First-principles data

crystal & space group & method & remark & result \\
\hline
trigonal CdCo3O4 & No. 156 & DFT (PBE) & not the ground state & density 5.679 g/cm³; mean distance to the nearest neighbour 1.984 Å; lattice constant a 3.300 Å; lattice constant c 10.95 Å; mean distance from the Co site to its 4 nearest neighbours 1.984 Å \\
HfNiGe2Si2 & F222 & DFT (PBE) & - & density 7.702 g/cm³; mean distance to the nearest neighbour 2.687 Å; lattice constant a 5.038 Å; lattice constant b 8.175 Å; lattice constant c 9.185 Å; mean distance from the Hf site to its 10 nearest neighbours 2.771 Å \\
orthorhombic CdZnSeTe & No. 25 & DFT (PBE) & - & density 5.392 g/cm³; mean distance to the nearest neighbour 2.612 Å; lattice constant a 4.339 Å; lattice constant b 4.388 Å; lattice constant c 6.218 Å; mean distance from the Zn site to its 4 nearest neighbours 2.604 Å \\
trigonal Sn2GeTe3S2Se & No. 156 & PBE+D3(BJ) & - & density 6.200 g/cm³; mean distance to the nearest neighbour 2.777 Å; lattice constant a 3.966 Å; lattice constant c 16.44 Å; mean distance from the Ge site to its 6 nearest neighbours 2.728 Å \\